Computed values

[ωB97M-V/SMD//B3LYP-D4] first transition state in the aqueous cleavage of the Si-Si bond of Si(SiH3)2(OH)-SiH3 (a cluster model of silicon) by HF2⁻, 6 further explicit waters, etchant at 1 mol/L, associative path; at this point: Si-F forms: Wiberg bond index (WBI) for the Si-Si bond to the departing group = 0.89, central Si atomic charge (IAO) = 0.61 e, partial charge on the leaving silicon from intrinsic atomic orbital analysis = 0.25 e, Si-F Wiberg bond order (forming bond) = 0.16
[r2SCAN] low-density a-InGaZnO4 model with ρ = 4.75 g·cm⁻³, O atom (bonded to 1 In and 2 Ga; 2.76 Å from the defect) at interstitial H (charge -1; as a hydroxyl; nearest metals Zn at 2.6 Å, Zn at 2.6 Å, In at 2.7 Å, Ga at 2.8 Å and Ga at 3.1 Å) (remark: not checked against measurements; a learned potential made the glass; metals trap two of the electrons, and in HSE06 such forms are almost never as stable as charge +1; without the cell's charged background, about 0.2 eV higher per unit of positive charge; with the core hole its sign may differ): initial-state O 1s core-level shift (CLS) from the mean O binding energy in the defect-free film = 0.47 eV, initial-state O 1s core-level binding energy shift relative to the same atom in the defect-free structure = -0.07 eV
[r2SCAN] diamond cubic Si (Fd-3m), Au on Si's site, charge +1 (remark: rough, as its electronic state depends on the k-points; rough, as an atom is too loosely held to be harmonic; sensitive to a small gap between the defect's levels): on-site spring constant k_min of gold in the most compliant direction = 7.8 eV/Å², middle eigenvalue of the on-site force-constant matrix of Au = 7.8 eV/Å², on-site force constant of Au along the stiffest direction = 13.4 eV/Å²
[ωB97M-V/SMD//B3LYP-D4] GeH(GeH3)2–H molecule in an aqueous medium, bond at the dash intact, prior to any attack: Ge(central)–H(leaving) Wiberg index = 0.97, central Ge atomic charge (IAO) = 0.15 e, partial charge on the leaving hydrogen from intrinsic atomic orbital analysis = -0.08 e, E(HOMO) = -9.348 eV, LUMO energy (may be a diffuse state) = 1.337 eV
[optB86b-vdW] antiparallel ZrS2/GaSe heterobilayer with AbbA BaC stacking (ZrS2 on top), stacking notation starts at the bottom, capitals mark anions, common in-plane lattice imposed on the layers (remark: not checked against measurements): ΔV (top vacuum − bottom vacuum) = -66.0 mV, interlayer shear mode of rigid layers = 13.0 cm^-1, layer-breathing phonon frequency with the layers treated as rigid = 32.2 cm^-1
[r²SCAN on HSE06 geometries] hexagonal GeO2, point defect N_O, charge 0, spin 1/2, about C1 symmetry, nucleus: O with 2 Ge at 1.74 to 1.75 Å, 2.89 Å from the atom with the most spin: eQV_zz/h at the ¹⁷O nucleus = -7.23 MHz, ∫(ρ↑ − ρ↓) dV over the atom's Voronoi cell = 0.025 electrons
[r²SCAN on r²SCAN+rVV10 geometries] substrate-free ultrathin film of anatase-type TiO2 (parent space group I41/amd, (110) orientation, 12 cation layers), pristine surface (remark: not checked against measurements; these methods wrongly put other TiO2 phases below rutile): excess energy over the rutile-type (P42/mnm) bulk crystal = 308.7 meV per cation, bulk energy of the corresponding polymorph with respect to rutile (P42/mnm) = -42.5 meV per cation
[PBE0-D3(BJ)//ωB97X-D3(BJ)] gas-phase EI fragmentation TiClBr + e⁻ → [TiBr]⁺ + Cl + 2e⁻ (remark: not checked against measurements): reaction threshold energy from thermochemistry at 0 K = 11.96 eV
[transition-state theory on r²SCAN+rVV10] H-precovered 4H-SiC(0001) surface with bilayer steps, bare only where the reaction needs open sites, reaction Cl* + H* → HCl(g) (recombinative desorption) at an atom of a step's edge and the lower terrace's nearest (C-Cl and Si-H), surface supercell of 2.62 nm² (remark: this method missed its lab check on barriers): log10 of the rate constant in s⁻¹ at 1100 °C = 5.5, log10 of the rate constant in s⁻¹ at 1350 °C = 6.8, log10 of the rate constant in s⁻¹ at 1600 °C = 7.8
[HSE06] Si_Ga defect in a free-standing GaSe monolayer (remark: one charge is never the lowest in HSE06 (negative U); such values missed their lab check): (0/+) defect level above the top of the valence band = 2.19 eV, (0/+) defect level below the bottom of the conduction band = 0.66 eV, defect level ε(+1/0) with respect to the vacuum level = -4.12 eV, (−/0) defect level above the top of the valence band = 2.11 eV, (−/0) defect level below the bottom of the conduction band = 0.74 eV, defect level ε(0/-1) with respect to the vacuum level = -4.20 eV
[rev-vdW-DF2] Ag in place of one Al atom in the top plane of the Al/Co-terminated CoAl(110) surface (remark: this method missed its lab check on pure metals): substitution energy of Ag for Al relative to bulk Ag and bulk Al = 1.95 eV, solute segregation energy (zero at the corresponding site 4.1 Å deep, negative where this site is more stable) = -0.94 eV
[r²SCAN+rVV10] rock salt ZnO, under no external stress (remark: the same calculation in HSE06 missed its lab check): theoretical E_gap = 1.64 eV